Computed values

Q: What does r2SCAN+rVV10//rev-vdW-DF2 give for the reaction Mo(CO)6* → Mo(CO)5* + CO* on Si-terminated tetragonal MoSi2(112) precovered with 15.7 Si per nm² (1.65 nm² of surface per periodic cell) (remark: the same calculation in rev-vdW-DF2 missed its lab check on clean surfaces' barriers; the barrier may be far too high, as the path may not begin at the reactant's lowest pose; the surface itself rearranges; the layer rearranges into a lower form than its reference; the search may have missed a lower arrangement of the layer; the layer is metastable; the barrier may be far too high, as the top wasn't joined to the reactant; no saddle, as the path falls straight to the products)?
A: The maximum energy along the proposed reaction path, relative to the gas-phase reactant is -0.66 eV.

Q: What does r2SCAN+rVV10//rev-vdW-DF2 give for the dissociation step O2(a) → 2 O(a) over Ru(0001) with an adlayer of 5.9 C2H5 per nm² (1.02 nm² of surface per periodic cell) (remark: the same calculation in rev-vdW-DF2 missed its lab check on clean surfaces' barriers; any barrier to entering the layer is left out; no saddle was found on the path; the top lies below the separated reactants or products)?
A: The maximum energy along the proposed reaction path, relative to the gas-phase reactant is -1.82 eV.

Task: estimate the rev-vdW-DF2 result for the reaction SiI3N(C(CH3)(NCH3))(CH3)* → SiI2N(C(CH3)(NCH3))(CH3)* + I* on Sc/Si-terminated ScSi(010) (axes c < a < b) (remark: this method missed its lab check; it probably has a faster way to split; no saddle, as the path falls straight to the products; a reactant or product has no intact minimum; further bonds break past the saddle).
Answer: maximum energy along the proposed reaction path, relative to the gas-phase reactant -2.16 eV

Task: estimate the optB88-vdW//rev-vdW-DF2 result for MoCl5* → MoCl4* + Cl* on Mo(110) precovered with 10.7 Si/nm² (1.12 nm² of surface per periodic cell) (remark: the same calculation in rev-vdW-DF2 missed its lab check on clean surfaces' barriers; no saddle, as the path falls straight to the products).
Answer: maximum energy along the proposed reaction path, relative to the gas-phase reactant -2.53 eV

Q: What does RPBE//rev-vdW-DF2 give for the reaction RhCp(CO)2* → Rh(CO)2* + (Cp)* on Rh(211) (remark: it probably has a faster way to split; no saddle was found on the path)?
A: The maximum energy along the proposed reaction path, relative to the gas-phase reactant is -2.43 eV.

Q: What does optB88-vdW//rev-vdW-DF2 give for Al(C2H5)3_ad → Al(C2H5)2_ad + C2H5_ad on Ru-precovered RuAl(100) (Al-term., 22.3 Ru_ad/nm²) (1.07 nm² of surface per periodic cell) (remark: the same calculation in rev-vdW-DF2 missed its lab check on clean surfaces' barriers; the program warned about an electronic state; the layer is metastable; no saddle, as the path falls straight to the products; a reactant or product has no intact minimum; further bonds break past the saddle)?
A: The maximum energy along the proposed reaction path, relative to the gas-phase reactant is -4.08 eV.

Task: estimate the optB88-vdW//rev-vdW-DF2 result for the splitting of an adsorbed I2 molecule into 2 I adatoms on Co(0001) (remark: the same calculation in rev-vdW-DF2 missed its lab check; no saddle, as the path falls straight to the products; a reactant or product has no intact minimum).
Answer: maximum energy along the proposed reaction path, relative to the gas-phase reactant -1.46 eV

Task: estimate the rev-vdW-DF2 result for BHF2* → BF2* + H* on Ir(111) (remark: this method missed its lab check; no saddle was found on the path; a reactant or product has no intact minimum).
Answer: maximum energy along the proposed reaction path, relative to the gas-phase reactant -0.19 eV

Task: estimate the r2SCAN+rVV10//rev-vdW-DF2 result for the splitting of surface-bound SiBr2 into surface-bound SiBr and one bromine adatom on the silicon/titanium-terminated (131) face of C54 TiSi2 (a-axis shortest, c-axis longest) (remark: the same calculation in rev-vdW-DF2 missed its lab check; no saddle, as the path falls straight to the products; a reactant or product has no intact minimum).
Answer: maximum energy along the proposed reaction path, relative to the gas-phase reactant -4.10 eV

Q: What does RPBE//rev-vdW-DF2 give for the reaction Mo(N(CH3)2)4* → Mo(N(CH3)2)3* + N(CH3)2* on Si-terminated Mo3Si(110) (remark: no saddle was found on the path)?
A: The maximum energy along the proposed reaction path, relative to the gas-phase reactant is 0.44 eV.

Task: estimate the rev-vdW-DF2 result for the reaction Al(CH3CH(CH2)CH3)3* → Al(CH3CH(CH2)CH3)2* + CH3CH(CH2)CH3* on Al-terminated θ-CuAl2(001) precovered with 1.6 CH3CH(CH2)CH3 per nm² (1.83 nm² of surface per periodic cell) (remark: this method missed its lab check on clean surfaces' barriers; counts from the reactant's rearranged layer; the top may be too high, as its layer is in a higher form than the reactant's; no saddle, as the path falls straight to the products).
Answer: maximum energy along the proposed reaction path, relative to the gas-phase reactant -1.39 eV

Q: What does RPBE//rev-vdW-DF2 give for the reaction WOI4* → WI4* + O* on W(110) (remark: no saddle, as the path falls straight to the products; a reactant or product has no intact minimum; further bonds break past the saddle)?
A: The maximum energy along the proposed reaction path, relative to the gas-phase reactant is -4.80 eV.

Task: estimate the RPBE//rev-vdW-DF2 result for surface decomposition of Si2H6* to SiH3SiH2* + H* on the Si termination of Mo5Si3(110) (remark: it probably has a faster way to split; no saddle, as the path falls straight to the products; a reactant or product has no intact minimum).
Answer: maximum energy along the proposed reaction path, relative to the gas-phase reactant -0.44 eV

Task: estimate the optB88-vdW//rev-vdW-DF2 result for the reaction Al(CH3CH(CH2)CH3)2(CH2CHCH2)* → Al(CH3CH(CH2)CH3)(CH2CHCH2)* + CH3CH(CH2)CH3* on Al/Rh-terminated RhAl(110) (remark: the same calculation in rev-vdW-DF2 missed its lab check; no saddle was found on the path).
Answer: maximum energy along the proposed reaction path, relative to the gas-phase reactant -2.42 eV

Task: estimate the optB88-vdW//rev-vdW-DF2 result for the reaction H2* → 2 H* on N-terminated ε-TaN(10-11) (remark: the same calculation in rev-vdW-DF2 missed its lab check; it probably has a faster way to split; no saddle, as the path falls straight to the products; a reactant or product has no intact minimum).
Answer: maximum energy along the proposed reaction path, relative to the gas-phase reactant -0.57 eV

Task: estimate the RPBE//rev-vdW-DF2 result for the elementary step IrH(PF3)4* → IrH(PF3)3* + PF3* on Si-terminated IrSi(011) (b < a < c setting) (remark: no saddle, as the path falls straight to the products).
Answer: maximum energy along the proposed reaction path, relative to the gas-phase reactant 1.39 eV

Q: What does optB88-vdW//rev-vdW-DF2 give for the reaction O2* → 2 O* on Si-terminated tetragonal WSi2(112) (remark: the same calculation in rev-vdW-DF2 missed its lab check; it probably has a faster way to split; no saddle, as the path falls straight to the products; a reactant or product has no intact minimum)?
A: The maximum energy along the proposed reaction path, relative to the gas-phase reactant is -3.03 eV.

Q: What does RPBE//rev-vdW-DF2 give for the reaction SiH2I2* → SiHI2* + H* on Si-terminated NbSi2(10-12) (remark: it probably has a faster way to split; no saddle, as the path falls straight to the products; further bonds break past the saddle)?
A: The maximum energy along the proposed reaction path, relative to the gas-phase reactant is -0.13 eV.

Q: What does r2SCAN+rVV10//rev-vdW-DF2 give for the surface dissociation step AlH(CH3)Cl* + * → Al(CH3)Cl* + H* on Al/Ir-terminated IrAl(110) (remark: the same calculation in rev-vdW-DF2 missed its lab check; no saddle was found on the path)?
A: The maximum energy along the proposed reaction path, relative to the gas-phase reactant is -3.21 eV.

Q: What does optB88-vdW//rev-vdW-DF2 give for the reaction HCl* → Cl* + H* on N/Ti-terminated TiN(100) (remark: the same calculation in rev-vdW-DF2 missed its lab check; no saddle, as the path falls straight to the products; a reactant or product has no intact minimum)?
A: The maximum energy along the proposed reaction path, relative to the gas-phase reactant is -0.32 eV.

Q: What does RPBE//rev-vdW-DF2 give for SiCl3I* → SiCl2I* + Cl* on Si-terminated HfSi(210) (b < c < a) (remark: it probably has a faster way to split; no saddle was found on the path; the top lies below the separated reactants or products)?
A: The maximum energy along the proposed reaction path, relative to the gas-phase reactant is -0.79 eV.

Task: estimate the rev-vdW-DF2 result for the reaction O2* → 2 O* on Mo/N-terminated β-Mo2N(001) (remark: this method missed its lab check; it probably has a faster way to split; no saddle, as the path falls straight to the products; a reactant or product has no intact minimum).
Answer: maximum energy along the proposed reaction path, relative to the gas-phase reactant -2.98 eV

Task: estimate the optB88-vdW//rev-vdW-DF2 result for breakdown of Zn(C2H5)2 already adsorbed on copper (111) into Zn(C2H5)* and C2H5* (remark: the same calculation in rev-vdW-DF2 missed its lab check; it probably has a faster way to split; no saddle, as the path falls straight to the products; a reactant or product has no intact minimum).
Answer: maximum energy along the proposed reaction path, relative to the gas-phase reactant -0.88 eV